1. diamond cubic Si, tellurium-sulfur pair (Te_Si–S_Si), charge 0, atom: S with 3 Si at 2.31 Å, part of the defect: PBEsol ΔSCF on r²SCAN geometries (remark: such values missed their lab check, which had only other elements; one k-point can split like atoms by about 0.3 eV; less sure, as charge may have moved towards the hole) S 2p binding energy minus that of sulfur substituting for silicon in charge state 0 -0.66 eV
2. gas-phase dissociative ionization e⁻ + SiMe2(nPr) → SiMe2⁺ + nPr + 2 e⁻: ωB97M-V//ωB97X-D3(BJ) (remark: not checked against measurements) minimum energy thermochemically required for the reaction at 0 K 10.14 eV
3. PCl3(ads) on clean Ir(111), undissociated, 0.98 molecules/nm²: rev-vdW-DF2 (remark: at best metastable, as a reacted form is lower in r2SCAN+rVV10) shortest interfacial P-Ir bond, adsorbate P to substrate Ir 2.19 Å
4. amorphous SiO2 film surface with an areal OH density of 4.1/nm², (cyclopentadienyl)tris(dimethylamido)hafnium adsorbed on a full inhibitor layer of (dimethylamino)trimethylsilane (bound by SiMe3(NMe2) + H* → SiC3H9* + C2H7N; 2.8 per nm²), 1.45 nm² surface unit cell: r²SCAN+rVV10 (remark: not checked against measurements; one patch of a glass that a learned potential made; the slab has a lower form) E_ads of the molecule (negative = bound) -0.64 eV
5. aqueous-phase [In(C5H7NO4)(H2O)3]+, distorted octahedral, singlet, ligand bound by 1 amine N and 2 carboxyl O; ligand, in any protonation state: L-glutamate: ωB97M-V/SMD//B3LYP-D4 with no outer waters smallest In–O_carboxyl WBI 0.37, max WBI(In–O_carboxyl) 0.41, Wiberg bond order of the In–N(amine) bond 0.36, lowest In–OH2 Wiberg bond index 0.29, highest WBI among the In–H2O bonds 0.31
6. clean α-Al2O3(0001) surface, ordered monolayer of the thiol C6H6S (R-SH → RS* + H*, R = phenyl, H* on a surface anion), coverage 2.56 molecules nm⁻², 1 per surface cell: BEEF-vdW on rev-vdW-DF2 geometries (remark: this kind of calculation missed its lab check; such changes were mostly too negative) work function shift ΔΦ on coating (vacuum-level step, excluding band bending) -0.46 eV
7. H-passivated Ge(100)-2×1 surface made up of H–Ge–Ge–H dimers, band of the N-C stretch of CH2 bonded to C and N (mixed with the N-C stretch of CH3 bonded to N; skeletal bend at Hf bonded to Ge and three N; one mode per cell) at the reacting site after the step Ge-H* + Hf(NEtMe)4 → Ge-Hf(NEtMe)3* + HNEtMe, 1.3 nm² supercell: r²SCAN+rVV10 (remark: not checked against measurements; this method's intensities are noisy on Si and Ge, and weak ones by twofold or more; the product may have lower forms) IR intensity per cell from the dynamic dipole normal to the surface 12 km/mol
8. bare Cu(110) following bromine adsorption, 11.2 × 10¹⁴ cm⁻² Br added, reaction 1/2 Br2(g) → Br(surface), surface unit cell of 0.72 nm²: rev-vdW-DF2//r²SCAN+rVV10 (remark: r2SCAN+rVV10 missed its lab check; a rebuilt layer, which a real surface needn't reach) mean energy of reaction for building up this coverage from zero -1.49 eV, ΔEr averaged over the coverage interval starting at 8.4 nm⁻² and ending at this coverage -0.64 eV
9. In-Ga-Zn oxide (amorphous, 3:1:1 metal atomic ratio), O atom (bonded to 2 In and 1 Zn; 3.64 Å from the defect) at interstitial H (charge +1; as a hydroxyl; nearest metals In at 2.6 Å, In at 2.7 Å, Zn at 2.9 Å, In at 2.9 Å and In at 3.1 Å): r2SCAN meta-GGA (remark: such values missed their lab check; a learned potential made the glass) ¹⁷O NMR quadrupolar coupling parameter C_Q 4.71 MHz, asymmetry parameter η of the electric field gradient tensor 0.72
10. gas-phase ion-pair formation e⁻ + MoCl2(NCMe)2 → MoCl2(NCMe)⁻ + MeCN⁺ + e⁻, NCMe: acetonitrile: PBE0-D3(BJ)//ωB97X-D3(BJ) (remark: not checked against measurements; a ground state's spin is unsure) minimum energy thermochemically required for the reaction at 0 K 10.77 eV
11. COOH* → CO* + OH* on Al-terminated θ-CuAl2(001): r²SCAN+rVV10//rev-vdW-DF2 (remark: not checked against measurements) ΔE_rxn (species adsorbed separately) -0.81 eV
12. H_i in low-density a-InGaZnO4 (ρ = 4.75 g/cm³), number of atoms: 168, sample index: 4, Fermi level: CBM, reference: ½H2: DD-PBE0 (remark: a learned potential made the glass; the activation energy is too high, to judge by measurements) E_form,min + E_mig (long-range), charge +1 1.22 eV